Simulation summary

Crystal, Functional, Remark, Result
"Si(001) covered by VSi2, with interfacial Ga", r2SCAN with HSE06 band edges, this method failed its lab check, n-type barrier height 0.62 eV; p-type barrier height 0.50 eV
Sb(0001)/Nb2O5(111) interface, r2SCAN+rVV10 with HSE06 band edges, -, n-type barrier height 0.79 eV
Ni3Si on Si(111), r2SCAN with HSE06 band edges, this method failed its lab check, n-type barrier height 0.60 eV; p-type barrier height 0.52 eV
monolayer antimonene on NbC(100), r2SCAN+rVV10 with HSE06 band edges, "this method failed a lab check: a barrier's change between two contacts, against spectra", n-type barrier height 0.407 eV; p-type barrier height 1.063 eV